Computed values

compound & symmetry & system & functional & calculated bandgap energy [eV] \\
\hline
In$_{2}$Ga$_{3}$Al$_{3}$Sb$_{8}$ & P3m1, trigonal & - & r2SCANh & 0.76 \\
ZnInAsTe & R3m, rhombohedral & - & B3LYP & 1.15 \\
Ba$_{2}$Pt$_{3}$CuSn$_{4}$ & P$\bar{4}$m2, tetragonal & +3% uniaxial strain along [001] & r2SCAN+SOC & 0.00 \\
TiCo$_{4}$Pt & F$\bar{4}$3m, cubic & -1.5% biaxial strain in the (111) plane, other dimensions held & HSE06 & 0.00 \\